Computed values

When the reaction LaI* + 2 F* → La vacancy + LaF2I(g) at a top La atom (originally bonded to 9 F) on LaF3 (0001) surface (1.33 nm² cell) is calculated with r2SCAN+rVV10 (remark: not checked against measurements), the desorption energy (E_des) of the etch product is 6.43 eV.

When the reaction Al(hfac)3* + 3 H* (on O) → Al vacancy holding 3 H + Al(hfac)3(g) at a top Al atom (originally bonded to 3 O) on clean amorphous Al2O3 surface (1.11 nm² cell) is calculated with r2SCAN+rVV10 (remark: not checked against measurements; a state may be metastable; crowded by its periodic images; one patch of a glass that a learned potential made), the desorption energy (E_des) of the etch product is 2.28 eV.

When the reaction Zn(hfac)* + F* → ZnF(hfac)(g) at the added Zn atom (originally bonded to 5 F) on ZnF2(110) with one added ZnF2 unit (1.65 nm² cell) is calculated with ωB97M-V//r2SCAN+rVV10 (remark: not checked against measurements), the desorption energy (E_des) of the etch product is 2.80 eV.

We ran RPBE//r2SCAN+rVV10 on the reaction Hf(CH3)* + 3 Cl* → Hf vacancy + HfCl3(CH3)(g) at a top Hf atom (originally bonded to 4 O and 3 Cl) on chlorinated m-HfO2(-111), Cl areal density 9.2 × 10¹⁴ cm⁻² (1.31 nm² cell) (remark: not checked against measurements; includes the strain of a crowded layer; may include a rearrangement of the surface) and found that its desorption energy (E_des) of the etch product is -0.41 eV.